Computed values

Mn4CoNi3Al4Si4 (space group P-43m) by PBEsol (remark: doubtful: it includes the strain energy of another functional's geometry) => ΔH_mix relative to MnCoAlSi (F-43m) and MnNiAlSi (F-43m) -19.39 meV/atom